crystal  symmetry  system  functional  result
orthorhombic ordered ZnS₀.₇₅Te₀.₂₅  Amm2  -  HSE06 hybrid DFT  a 3.967 angstrom; b-axis lattice constant 7.946 angstrom; c lattice constant 11.21 angstrom
tetragonal rubidium calcium fluoride  P4/mbm  rubidium-site strontium (Sr_Rb), 1 out of 6  r2SCAN meta-GGA  a 6.253 angstrom; c lattice constant 4.476 angstrom; mean distance between the dopant and its 12 nearest neighbours 2.938 angstrom; lattice volume change on a per-atom basis -0.081 %
rhombohedral W₂MoSi₅C₈  R3m  carbon-site nitrogen (N_C) (site 7 of 8), with 12.5% nitrogen  r2SCAN meta-GGA  a 3.068 angstrom; c lattice constant 65.50 angstrom; mean distance between the dopant and its 4 nearest neighbours 2.038 angstrom; lattice volume change on a per-atom basis -1.537 %
Ga8As3Sb5  Amm2  Se substituting for Sb (site 3 of 4), 1 in 10  r2SCAN meta-GGA  a 4.218 angstrom; b-axis lattice constant 8.472 angstrom; c lattice constant 23.68 angstrom; mean distance between the dopant and its 4 nearest neighbours 2.610 angstrom; lattice volume change on a per-atom basis -0.060 %
monoclinic Sc₄In₂AlN₇  Cm  -  r2SCAN meta-GGA  a 13.86 angstrom; b-axis lattice constant 3.182 angstrom; c lattice constant 7.771 angstrom
Co2NiSi3  -  (11-20) film, about 8 Å thick ({110} on the underlying cubic axes)  GGA-PBEsol  a 4.794 angstrom; b-axis lattice constant 6.761 angstrom; mean NN distance 2.328 angstrom; separation of the outermost nuclei along the surface normal 6.016 angstrom
rhombohedral bismuth(III) selenide  R3̄m  bismuth-site calcium (Ca_Bi), 1 out of 14  r²SCAN+D3(BJ)  a 4.134 angstrom; c lattice constant 29.19 angstrom; mean distance between the dopant and its 6 nearest neighbours 2.952 angstrom; lattice volume change on a per-atom basis -1.083 %
MoCuAl4  P4/mmm  Co substituting for Cu, 1 in 4  r2SCAN meta-GGA  a 3.958 angstrom; c lattice constant 6.467 angstrom; mean distance between the dopant and its 8 nearest neighbours 2.409 angstrom; lattice volume change on a per-atom basis -0.741 %